DFT results

[r2SCAN+U] Ti2CoO5 (Cmcm, orthorhombic): free path beyond which half of the heat is carried at 300 K by the Boltzmann equation in r2SCAN+U = 56.6 nm, share of the heat-carrying phonons' scattering that is by four-phonon collisions at 300 K by the Boltzmann equation in r2SCAN+U = 8.1 %
[r2SCAN+U] MoNa3O4 (Pmn21, orthorhombic): free path beyond which half of the heat is carried at 300 K by the Boltzmann equation in r2SCAN+U = 13.9 nm, share of the heat-carrying phonons' scattering that is by four-phonon collisions at 300 K by the Boltzmann equation in r2SCAN+U = 21.3 %